DFT results

Task: estimate the HSE06 hybrid DFT result for YbFCl [#129] (at 12 GPa) (remark: doubtful: two programs disagree under PBEsol; 4f levels left out).
Answer: calculated band gap 6.90 eV

Task: estimate the optB88-vdW result for WPd7 [#225].
Answer: calculated band gap 0.00 eV

Q: What does TM give for TaNb2N3 [#155]?
A: The calculated band gap is 0.00 eV.

Task: estimate the HSE06 hybrid DFT result for Sc6AsN5 [#157] (ε_biax = -0.5% in the (0001) plane).
Answer: calculated band gap 2.75 eV